First-principles data

compound, space group, theory, result
NaBH4, P42/nmc, r2SCAN, centre of the most intense infrared absorption band 2394 cm⁻¹; intensity of the strongest IR band 905 km/mol; total integrated IR intensity 1848 km/mol; wavenumber of the highest-lying longitudinal polar phonon 2458 cm⁻¹
VAgTeO6, P-31c, r2SCAN, ΔE_f -1.41 eV per atom